Relaxed structures from a DFT study of Ag on Zr's site in ZrO2 (P21/c)

They can include metastable forms, forms that only their symmetry keeps from distorting, and reference structures, such as a clean host or a free molecule. Many lattices were held, and may come from another functional. Learned potentials proposed many of the starting structures, and made any amorphous part.

A supercell with the defect (1 Ag, 96 O and 47 Zr atoms, charge +2, net moment 3 μB), relaxed in HSE06:
144
Lattice="-4.2917 -10.4497 -5.2508 4.2917 -10.4497 5.2508 -11.1685 5.2249 5.2802" pbc="T T T"
Zr -3.347 -10.186 -3.682
O -4.94 -9.094 -2.767
O -4.503 -11.815 -2.472
O -4.496 -6.551 -2.488
O -2.585 -4.223 -1.85
O -2.616 -14.79 -1.825
O -7.762 -9.565 -1.848
O -2.609 -9.532 -1.819
Zr -6.055 -10.664 -1.513
Zr -6.087 -5.473 -1.512
Zr -3.801 -13.294 -1.067
Zr -8.968 -8.07 -1.088
Zr -3.823 -8.041 -1.085
O -2.091 -17.418 -0.806
O -7.241 -12.162 -0.801
O -2.097 -12.17 -0.783
O -7.264 -6.956 -0.778
O -12.399 -6.948 -0.772
O -2.127 -6.893 -0.773
O -5.375 -14.417 -0.097
O -0.21 -14.422 -0.117
O -10.541 -9.177 -0.1
O -5.377 -9.187 -0.126
O -0.242 -9.168 -0.122
O -10.541 -3.951 -0.097
O -5.399 -3.973 -0.124
O -0.257 -3.935 -0.119
O -4.92 -11.721 0.143
O -10.076 -6.495 0.147
O -4.941 -6.503 0.146
O -3.043 -13.965 0.812
O -8.198 -8.75 0.793
O -3.051 -8.722 0.799
O -13.385 -3.47 0.83
O -8.201 -3.512 0.805
O -3.065 -3.516 0.773
Zr -1.367 -18.058 1.107
Zr -6.482 -12.834 1.114
Zr -1.345 -12.84 1.104
Zr -11.63 -7.611 1.128
Zr -6.505 -7.622 1.126
Zr -1.355 -7.595 1.106
Zr -11.639 -2.377 1.129
Zr -6.5 -2.395 1.116
Zr -1.364 -2.486 1.217
Zr -4.26 -15.453 1.545
Zr 0.906 -15.458 1.523
Zr -9.397 -10.229 1.545
Zr -4.242 -10.226 1.533
Zr 0.842 -10.199 1.491
Zr -9.398 -5.001 1.546
Zr -4.26 -5.022 1.548
Zr 0.908 -5.017 1.534
Zr -4.247 0.216 1.52
O -2.542 -16.59 1.838
O -2.523 -11.334 1.835
O -7.678 -0.899 1.843
O -2.519 -0.916 1.768
O -7.691 -11.355 1.853
O -12.836 -6.113 1.873
O -7.694 -6.133 1.864
O -2.545 -6.121 1.86
O -5.813 -14.33 2.52
O -0.671 -14.344 2.514
O -10.968 -9.105 2.528
O -5.806 -9.106 2.515
O -0.649 -9.101 2.512
O -10.969 -3.874 2.529
O -5.809 -3.884 2.507
O -0.662 -3.91 2.541
O -5.808 1.334 2.52
O -0.205 -11.808 2.747
O -5.344 -1.344 2.743
O -5.361 -17.021 2.763
O -10.506 -11.782 2.764
O -5.354 -11.791 2.766
O -10.511 -6.567 2.775
O -5.361 -6.562 2.785
O -0.211 -6.562 2.758
O -10.521 -1.332 2.773
O -8.611 -14.757 3.419
O -3.488 -14.789 3.426
O -3.477 -9.551 3.432
O 1.61 -9.57 3.402
O -8.621 -9.535 3.426
O -8.636 -4.321 3.435
O -3.467 -4.314 3.414
O -8.618 0.879 3.442
Zr -6.921 -10.673 3.735
Zr -1.778 -10.672 3.736
Zr -6.897 -0.219 3.733
Zr -6.916 -15.895 3.751
Zr -12.066 -10.674 3.751
Zr -1.782 -5.456 3.755
Zr -12.07 -5.449 3.757
Zr -6.931 -5.439 3.755
Zr -12.08 -0.211 3.76
Zr 0.367 -13.327 4.133
Zr -4.67 -2.831 4.149
Zr -9.808 -13.288 4.167
Zr -4.679 -13.287 4.165
Zr -9.823 -8.062 4.174
Zr -4.673 -8.062 4.167
Zr 0.458 -8.022 4.185
Zr -9.835 -2.831 4.164
Zr -9.788 2.361 4.158
O -8.121 -12.155 4.491
O -2.954 -12.175 4.466
O 2.253 -12.125 4.499
O -8.13 -6.918 4.522
O -2.972 -6.94 4.488
O -8.126 -1.709 4.458
O -11.337 -14.606 5.071
O -6.248 -9.176 5.15
O -1.095 -9.191 5.145
O -6.227 -3.954 5.127
O -10.952 -11.761 5.406
O -5.786 -11.718 5.395
O -0.608 -11.74 5.364
O -10.939 -6.486 5.405
O -5.786 -6.507 5.435
O -0.631 -6.511 5.387
O -10.946 -1.259 5.404
O -5.785 -1.262 5.37
O -10.782 3.801 5.591
O 1.238 -8.732 6.041
O -3.893 -3.512 6.036
O -9.051 -8.736 6.062
O -3.914 -8.741 6.065
O -9.064 -3.52 6.062
O -9.099 1.748 6.076
Zr -7.369 -2.351 6.323
Zr -7.328 -7.66 6.364
Zr -2.206 -7.63 6.376
Zr -5.092 -10.244 6.79
Zr -5.064 -4.992 6.777
O -8.558 -11.331 7.129
O -8.567 -6.13 7.117
O -3.404 -6.137 7.111
O -8.549 -0.876 7.094
O -6.628 -3.794 7.715
O -6.638 -9.086 7.777
O -6.248 -6.497 8.115
Ag -7.817 -5.266 8.718
